At the r2SCAN meta-GGA level, Ar hopping between interstitial positions in trigonal Ni2Al3 (P-3m1, #164) (at the highest saddle for diffusion within the (001) plane, Ar next to 8 Al and 4 Ni, host Al displaced off the lattice sites) shows a shortest Ar-Al interatomic distance of 2.44 Å, a shortest Ar-Ni interatomic distance of 2.55 Å and a d(Ar–V_Al) with the vacancy at the nearest ideal Al site of 1.87 Å.